isolated HfO2(011) slab of 4 cation layers cleaved from the bulk polar orthorhombic Pmn21 phase, indexed with a = 3.4 Å, b = 5.1 Å, c = 3.8 Å, no adsorbates, positive and negative faces defined by the polarization of the unrelaxed slab by r2SCAN on r2SCAN+rVV10 geometries (remark: not checked against measurements) -> polymorph energy of the bulk from which the slab was cut, measured from the monoclinic (P21/c) bulk 125.0 meV per cation
a free-standing (100) film of 8 cation layers cut from tetragonal (P42/nmc) ZrO2, indexed on a 3.6 × 3.6 × 5.2 Å cell, with 3 × (O replaced by NH) on each face per 37 Å² cell by LDA on r2SCAN+rVV10 geometries (remark: not checked against measurements) -> polymorph energy of the bulk from which the slab was cut, measured from the monoclinic (P21/c) bulk 54.7 meV per cation
a free-standing (111) film of 5 cation layers cut from polar orthorhombic (Pca21) Hf0.5Zr0.5O2, polar axis c, Hf and Zr in alternate planes, with 4 × (O replaced by 2 F) on each face per 45 Å² cell by one-shot HSE06 on r2SCAN+rVV10 orbitals and geometries (remark: not checked against measurements) -> polymorph energy of the bulk from which the slab was cut, measured from the monoclinic (P21/c) bulk 66.1 meV per cation, ionization energy shift with respect to the bare film (referenced to the bulk band edge, average of both faces) 1.69 eV